Calculated properties

Crystal	Space group	Theory	Result
Gd6CrSi2S14	P1	r²SCAN	number of electrons in occupied 5d states per Gd atom 1.8; number of electrons in occupied 4f states per Gd atom 7.1; centroid of the occupied Gd 4f PDOS (E_VBM = 0) -6.10 eV; number of electrons in occupied 3d states per Cr atom 4.8; centroid of the occupied Cr 3d PDOS (E_VBM = 0) -2.39 eV; number of electrons in occupied 3p states per Si atom 2.2
BiLi4Rb2Sb	Pmm2, #25	r²SCAN+rVV10	volume 29.8 Å3/atom